DFT results

formula & space group & system & functional & remark & result \\
\hline
L12 Ni$_3$Pt & Pm$\bar{3}$m & - & LDA & doubtful & mean Fermi velocity 2.366 10⁵ m/s \\
TiMoN$_2$ & Pmm2 & +2% biaxial strain in the (100) plane, other dimensions held & PBEsol & - & energy relative to the unstrained cell 18.14 meV/atom; mean in-plane stress, positive in tension 14.76 GPa \\
CdGeS$_2$ & I4/mcm & +1.5% uniaxial strain along [001] & PBE+D3(BJ) & - & mean transverse strain -0.400 % \\
Ge3Si3N8 & R3 & +1.5% uniaxial strain along [0001] & PBE0@PBE & - & calculated band gap 4.88 eV \\
ZrZnP & P$\bar{6}$2m & +2.4% uniaxial strain along [0001] & PBE & - & density of states within about 0.2 eV of the Fermi level 0.555 states/eV per atom; energy relative to the unstrained cell 3.048 meV/atom; uniaxial stress, positive in tension 2.551 GPa \\
PbGe$_2$SiO$_8$ & C2 & - & HSEsol & - & calculated smallest direct gap 3.175 eV \\
Mg$_3$Cu$_5$ & C222 & - & PET-MAD-S 1.6 (machine-learned potential) & - & volume 14.0 Å³/atom \\
ordered Hf$_{0.5}$Ti$_{0.5}$Ge & Pmma & -0.75% biaxial strain in the (001) plane & PBE & - & density of states within about 0.2 eV of the Fermi level 0.488 states/eV per atom; energy relative to the unstrained cell 1.828 meV/atom; mean in-plane stress, positive in tension -2.068 GPa \\